compound & symmetry & functional & calculated excess of the least direct gap over the band gap in TASK [eV] \\
\hline
As₈Se₃Si₆ & P31m, No. 157 & TASK & 0.19 \\
chalcopyrite CdGeP2 & I-42d & TASK & 0.00 \\